We ran HSE on trigonal CuK₂P [No. 152] and found that its formation energy per atom is -0.29 eV/atom. When rhombohedral Ba₃NbO₈V [No. 160] is calculated with r²SCAN, the net magnetization is 0.00 Bohr magnetons per atom. When RbAuCO3 [Pmma] is calculated with HSE06+D3, the net magnetization is 0.00 Bohr magnetons per atom. We ran r²SCAN+U on monoclinic FeIn₂Li₃O₆ [No. 12] and found that its theoretical density is 5.38 g/cc and its energy relative to the most stable decomposition products is 38 meV/atom. When cubic F₆FeMnRb [No. 216] is calculated with HSE, the mean atomic volume is 15.1 Å³/atom. We ran an independent-particle absorption spectrum (PBEsol, shifted to HSE06's gap) on rhombohedral Ba₃Ho₄O₉ [No. 155] (gap: HSE06, wavelength: 589, thickness: 500) (remark: 4f levels left out) and found that its calculated offset of the absorption edge above E_g is 0.13 eV, its real part of the complex refractive index at 589 nm is 2.03 and its birefringence at 589 nm is 0.031. When Ca2N [R-3m] is calculated with GGA-PBE, the calculated E_g is 0.00 eV. When orthorhombic Ba₄HIO₈ [No. 38] is calculated with an optimally tuned hybrid with spin-orbit coupling, the calculated E_g is 3.41 eV.